| Formula | Case | Functional | Remark | +1/0 trap level above the valence band edge of amorphous SiO2 [eV] | (+1/0) charge transition level below the CBM of amorphous SiO2 [eV] |
|---|---|---|---|---|---|
| an O vacancy near the interface of nitrided SiO2 on Si(001) | 4.0 Å into the amorphous SiO2 from interface 1, at a site bonded to 2 Si | HSE06 | one site in one model; one charge is only metastable; this method missed its lab check | 2.10 | 5.37 |